First-principles data

formula	symmetry	method	DOS at E_F [per eV per atom]
Ru5Ga6	Immm	DFT-r2SCAN	0.64
Mg2Pd2Al	C2/c	DFT-r2SCAN	0.28
Rh2Al5	P63/mmc	DFT-r2SCAN	0.085
W2FeRh9	P4/mmm	DFT-r2SCAN	0.56
La2PdCuGe4	Amm2	DFT-r2SCAN	0.34
NiPtCu	I4mm	DFT-r2SCAN	0.93
Fe5Pt4Au	P4/mmm	DFT-r2SCAN	0.63
La2ZrRh4As3	P-4m2	DFT-r2SCAN	0.60